Calculated properties

crystal  space group  method  result
Ag2Pd6Mg  P42/mnm, #136  r2SCAN  d_NN(Mg–Pd) 2.77 Å; d_NN(Pd–Ag) 2.78 Å
Rh6CrW  P4/mmm, #123  r2SCAN  NN Rh–Rh separation 2.68 Å; d_NN(W–Rh) 2.69 Å; d_NN(Cr–Rh) 2.70 Å
CrWTa2  Fm-3m, #225  r2SCAN  d_NN(Ta–Cr) 2.75 Å; d_NN(Ta–W) 2.75 Å
AgRuLa4  C2/c, #15  r2SCAN  d_NN(La–Ru) 2.61 Å; d_NN(La–Ag) 3.18 Å
W3Te4S2  P3m1, #156  r2SCAN+rVV10  d_NN(W–S) 2.46 Å; d_NN(W–Te) 2.70 Å
Zn3Au2Cu2  R-3m, #166  r2SCAN  d_NN(Cu–Zn) 2.51 Å; d_NN(Au–Zn) 2.58 Å
InSr2O3Br  P4/nmm, #129  r2SCAN+rVV10  d_NN(In–O) 2.07 Å; d_NN(Sr–O) 2.34 Å; d_NN(In–Br) 3.19 Å
LaMg2  P6/mmm  r2SCAN  NN Mg–Mg separation 3.11 Å; NN La–La separation 3.39 Å
NpTmSrO6  P-31c, #163  r2SCAN  d_NN(Np–O) 2.01 Å; d_NN(Tm–O) 2.21 Å; d_NN(Sr–O) 2.56 Å
GaAgBa3  C2/m, #12  r2SCAN  NN Ga–Ga separation 2.57 Å; NN Ag–Ag separation 3.18 Å; d_NN(Ba–Ag) 3.41 Å; d_NN(Ba–Ga) 3.44 Å
PdP4  C2/c, #15  r2SCAN  NN P–P separation 2.19 Å; d_NN(Pd–P) 2.40 Å
PuLuSe2  R-3m, #166  r2SCAN  d_NN(Lu–Se) 2.80 Å; d_NN(Pu–Se) 2.97 Å
Pt2W  Immm, #71  r2SCAN  NN Pt–Pt separation 2.71 Å; d_NN(W–Pt) 2.77 Å
TaCaCsS4  P21/m, #11  r2SCAN+rVV10  d_NN(Ta–S) 2.25 Å; d_NN(Ca–S) 2.86 Å; d_NN(Cs–S) 3.40 Å
AmNa3Sb2  P-3m1, #164  r2SCAN+rVV10  d_NN(Na–Sb) 3.01 Å; NN Na–Na separation 3.18 Å; d_NN(Am–Sb) 3.33 Å
Zn3Au2Rh  P4/mmm, #123  r2SCAN  d_NN(Rh–Zn) 2.58 Å; d_NN(Au–Zn) 2.74 Å